We ran r2SCAN on orthorhombic GePd2(114) in Pnma and found that its work function Φ is 4.85 eV.
We ran r2SCAN+rVV10 on rhombohedral Bi4SeY5 in R-3m and found that its ratio of the second-largest to the largest principal plasma energy is 1, its integrated solar absorptance A_sol of an optically flat surface is 60 %, its visible light transmittance of a film 10 nm thick is 34 %, its −ε′/ε″ (633 nm) is 0.00, its optical reflectance for 633 nm light is 39 % and its absolute reflectance anisotropy between polarizations at 633 nm is 4 points.
We ran phonons at Γ and the response to a field (r2SCAN) on kesterite Cu2S4SnZn and found that its total (electronic + ionic) dielectric constant passed to AMSET is 11.8 and its polar phonon effective energy ħω_eff is 36 meV.
When orthorhombic GaLaO3 in Pnma (temperature: 300) is calculated with Boltzmann equation in the hybrid HSE06, the average κ_L at 300 K (HSE06, BTE) is 5.01 W/(m K), the lowest principal lattice thermal conductivity (LTC) at 300 K from an HSE06 phonon BTE calculation is 4.47 W/(m K), the max-to-min anisotropy ratio of the phonon thermal conductivity at 300 K from HSE06 BTE calculations is 1.27, the mean relative phonon linewidth at 300 K (BTE, HSE06) is 3.09 % and the proportion of lattice thermal conductivity due to interband phonon tunnelling at 300 K (Boltzmann transport, HSE06) is 11.72 %.
We ran r2SCAN on the (10-17) surface of KSmO2 in R-3m and found that its surface formation energy is 0.71 J m-2.
We ran r2SCAN's bands fitted to HSE06's (with spin-orbit coupling) on rhombohedral HgIn4P4S in R3m and found that its E_g used (HSE06+SOC) is 1.12 eV.
When clinohedrite (CaZnSiO4·H2O) is calculated with r2SCAN, the modulus of elasticity in shear is 46 GPa and the elastic modulus is 120 GPa.
When monoclinic Co3In2O8 in C2/m is calculated with r2SCAN, the volume per atom is 10.4 Å³ per atom.
When orthorhombic Cu3PS2Te2 in Pmn21 is calculated with r2SCAN, the mass density is 5.31 g cm⁻³, the formation energy with respect to competing phases is 106 meV/atom and the E_coh per atom is 3.31 eV/atom.
We ran r2SCAN+rVV10 on Mg2Cd2TeSe3 in C2 and found that its modulus of elasticity in shear is 15 GPa and its elastic modulus is 41 GPa.
We ran r2SCAN+rVV10 on stannite-type CuGaSe4Zn2(102) and found that its surface formation energy is 0.59 J m-2.
We ran r2SCAN on cubic Nb6Ni16Si7(511) in Fm-3m (spin-restricted) and found that its surface formation energy is 2.77 J m-2.
When tetragonal CaH6Mg2 in P4/mmm is calculated with an independent-particle absorption spectrum (r2SCAN+rVV10, shifted to HSE06's gap), the theoretical optical absorption edge minus bandgap is 0.09 eV, the birefringence (λ = 589 nm) is 0.066 and the index of refraction at 589 nm is 1.90.
When tetragonal BiFe2O in I41/amd is calculated with r2SCAN, the bulk modulus K is 85 GPa.
When Pr3Mg7In4 in C2/m is calculated with r2SCAN+rVV10 (remark: 4f moments left out), the net magnetic moment μ is 0.00 μ_B/atom.
When orthorhombic GeMgYb(001) in Pnma is calculated with r2SCAN, the work function Φ is 3.79 eV.